Calculated properties

Task: estimate the HSE06-D3(BJ)//r2SCAN+rVV10 with a CCSD(T) cluster correction result for the reaction O-SiHCl2* + H2 → O-SiH2Cl* + HCl (co-reactant's ligand exchange; following O-H* + SiHCl3 → O-SiHCl2* + HCl; the grafted Si is bonded to one O of the surface) on α-cristobalite SiO2(101) with a single-silanol density of 4.9 nm⁻² (1.63 nm² cell) (remark: not checked against measurements).
Answer: initial-state adsorption energy ΔE_ads (negative if energetically favourable) -0.07 eV, reaction energy with reactants and products at infinite separation 0.98 eV, E(adsorbed products before desorption) − E(separated reactants) 0.80 eV and gaseous product desorption energy 0.19 eV

Q: What does rev-vdW-DF2//r2SCAN+rVV10 give for the reaction GeCl4(g) + H* → GeCl3* + HCl(g) (exchange with a surface group; the two bonds swap partners) at a surface Ge atom on (110) face of germanium capped with hydrogen atoms (1.36 nm² cell) (remark: not checked against measurements)?
A: The binding energy before reaction (negative if bound) is -0.29 eV, the energy of the separated products relative to the separated reactants is -0.28 eV, the energy of reaction from isolated reactants to adsorbed products, before any product desorbs is -0.53 eV and the product desorption energy is 0.25 eV.

Q: What does rev-vdW-DF2//r2SCAN+rVV10 give for the reaction N-InMe(NH2)* + NH3 → N-In(NH2)2* + CH4 (co-reactant's ligand exchange; following N-H* + InMe3 → N-InMe2* + CH4 and then N-InMe2* + NH3 → N-InMe(NH2)* + CH4; the grafted In is bonded to one N and two NH2 of the surface) on β-Si3N4(0001) with 6.0 NH2 and 6.0 NH per nm² (1.50 nm² cell) (remark: not checked against measurements)?
A: The initial-state adsorption energy ΔE_ads (negative if energetically favourable) is -0.38 eV, the reaction energy with reactants and products at infinite separation is -0.45 eV, the E(adsorbed products before desorption) − E(separated reactants) is -0.61 eV and the gaseous product desorption energy is 0.16 eV.

Task: estimate the r2SCAN+rVV10 result for the reaction Si-H* + GeBr4 → Si-GeBr3* + HBr (ligand exchange on a hydrogen-ended surface) on hydrogen-passivated Si(100)-2×1 surface with one H bonded to each dimer Si atom (1.18 nm² cell) (remark: not checked against measurements).
Answer: initial-state adsorption energy ΔE_ads (negative if energetically favourable) -0.39 eV, reaction energy with reactants and products at infinite separation -0.19 eV, E(adsorbed products before desorption) − E(separated reactants) -0.37 eV and gaseous product desorption energy 0.18 eV

Task: estimate the HSE06-D3(BJ)//r2SCAN+rVV10 with a ωB97M-V cluster correction result for the etch step (*Ge)2(*GeH)SiH + HCl(g) → (*Ge)(*GeH)SiHCl + *GeH (HCl breaking the Si-Ge back bond) on (100) surface of Si0.5Ge0.5 in the 2×1 reconstruction with one H at each end of every dimer (at the Si that starts bonded to H at 1.49, Ge at 2.38, Ge at 2.39 and Ge at 2.45 Å, whose 2.38 Å bond breaks, 1.22 nm² cell) (remark: not checked against measurements; one random arrangement of the alloy).
Answer: binding energy of the reactant to the surface (negative if bound) -0.21 eV and product energy minus the sum of the isolated reactant energies -0.05 eV